DFT results

According to LDA (Quantum ESPRESSO, on a learned potential's structure), the second structural variant of the Σ5 (100) twist boundary in molybdenum has a boundary energy of 2.58 J/m².